Q: What does WC give for Li3TlTeSe2 (P4/mmm) (remark: doubtful: it includes the strain energy of another functional's geometry)?
A: The energy of mixing from Li3TlTe3 and Li3TlSe3 in the Pm-3m structure is 20.31 meV/atom.

Q: What does r2SCAN meta-GGA give for Li3TlTe2Se (No. 123) (remark: doubtful: the cell and its end members may not have kept one structure)?
A: The energy of mixing from Li3TlTe3 and Li3TlSe3 in the Pm-3m structure is 19.49 meV/atom.